Task: estimate the r2SCAN result for Li4MgReO6 in C2.
Answer: largest spin moment within a sphere 0.42 μB

Q: What does r2SCAN give for Ba$_{2}$YNpO$_{6}$ in C2/m?
A: The largest spin moment within a sphere is 1.82 μB.

Task: estimate the r2SCAN result for Ba$_{3}$CuRu$_{2}$O$_{9}$ in P2$_{1}$/m.
Answer: largest spin moment within a sphere 1.37 μB and best other order less best altermagnet -1.5 meV per magnetic atom

Task: estimate the r2SCAN result for MnMoN$_{2}$ in Pbcm.
Answer: largest spin moment within a sphere 3.81 μB and best other order less best altermagnet -224 meV per magnetic atom

Q: What does r2SCAN give for Cr$_{4}$GaC$_{2}$S in P$\bar{6}$m2?
A: The largest spin moment within a sphere is 2.14 μB and the best other order less best altermagnet is -26 meV per magnetic atom.

Task: estimate the r2SCAN+U result for VSiO(PO4)2 in P4/ncc.
Answer: largest spin moment within a sphere 0.73 μB and best other order less best altermagnet -0.2 meV per magnetic atom

Task: estimate the r2SCAN result for Sc$_{3}$Mn$_{2}$RuGe$_{3}$ in Amm2.
Answer: largest spin moment within a sphere 3.58 μB and best other order less best altermagnet -32 meV per magnetic atom

Q: What does r2SCAN give for AgSO4 in P-1?
A: The largest spin moment within a sphere is 0.44 μB.

Task: estimate the r2SCAN result for AgZr$_{2}$TeO$_{8}$ in C2/m.
Answer: largest spin moment within a sphere 0.44 μB

Task: estimate the r2SCAN result for Ti8MoGa2 in Immm.
Answer: largest spin moment within a sphere 0.97 μB

Q: What does r2SCAN+rVV10 give for Na$_{3}$YU$_{2}$Se$_{6}$ in C2/m?
A: The largest spin moment within a sphere is 2.63 μB.

Q: What does r2SCAN give for MnAu6 in P4/mmm?
A: The largest spin moment within a sphere is 4.31 μB.